Simulation summary

GGA-PBEsol gives Rb2In2Sb2I in I4/mmm a density of 4.72 g/cm³, an energy above competing phases of 47 meV/atom and a states at Fermi level of 0.11 per eV per atom.
r2SCAN meta-GGA predicts that KMn3N in P4/mmm has a density of 4.45 g/cm³, an energy above competing phases of 737 meV/atom, a cohesive energy of 2.63 eV/atom and a states at Fermi level of 0.49 per eV per atom.
r2SCAN meta-GGA predicts that Tl2CdSnS4 in I-42m has a density of 6.09 g/cm³, an energy above competing phases of 11 meV/atom and a cohesive energy of 3.10 eV/atom.
r2SCAN meta-GGA gives Be11Si7O22N2 in P1 a density of 2.98 g/cm³, an energy above competing phases of 32 meV/atom and a cohesive energy of 6.33 eV/atom.
r²SCAN+D4 predicts that BiAsO3 in P2_1/c has a density of 7.29 g/cm³ and an energy above competing phases of -45 meV/atom.
GGA-PBEsol predicts that AlSi2P in R3m has a density of 2.32 g/cm³ and an energy above competing phases of 71 meV/atom.
r²SCAN+rVV10 predicts that MgAl2SiN4 in Pmn2_1 has a density of 3.23 g/cm³, an energy above competing phases of 4 meV/atom and a cohesive energy of 5.71 eV/atom.
r2SCAN meta-GGA gives Mn5Fe2H12 in R3 a density of 4.47 g/cm³, an energy above competing phases of 69 meV/atom, a cohesive energy of 2.85 eV/atom and a states at Fermi level of 0.12 per eV per atom.
GGA-PBEsol gives Zr11Al7 in P-31m a density of 5.60 g/cm³, an energy above competing phases of 53 meV/atom and a states at Fermi level of 0.82 per eV per atom.
r2SCAN meta-GGA predicts that Rb4TeO5 in P-1 has a density of 4.81 g/cm³, an energy above competing phases of 46 meV/atom and a cohesive energy of 3.46 eV/atom.
r2SCAN meta-GGA predicts that Be2PtO3 in P4_2/mmc has a density of 8.25 g/cm³ and a cohesive energy of 5.65 eV/atom.
optB86b-vdW gives PoSe3 in P2/m a density of 6.77 g/cm³.
r²SCAN+rVV10 predicts that RbTaS2 in P6_3/mmc has a density of 6.67 g/cm³, an energy above competing phases of 72 meV/atom and a cohesive energy of 5.14 eV/atom.
r²SCAN+U gives HfV3O8 in Pc a density of 6.29 g/cm³ and an energy above competing phases of 17 meV/atom.
r2SCAN meta-GGA predicts that Co2Be9Si in P-4m2 has a density of 3.90 g/cm³, an energy above competing phases of -57 meV/atom and a cohesive energy of 4.24 eV/atom.
r2SCAN meta-GGA predicts that WC-type niobium mononitride has a density of 8.17 g/cm³, an energy above competing phases of 6 meV/atom, a cohesive energy of 6.94 eV/atom and a states at Fermi level of 0.08 per eV per atom. Experiment gives NbN (NaCl type, Fm-3m) a cohesive energy of 7.49 eV per atom. Experiment gives NbN (cubic, Fm-3m) a density of 8.36 g/cm³ (theoretical (X-ray) density).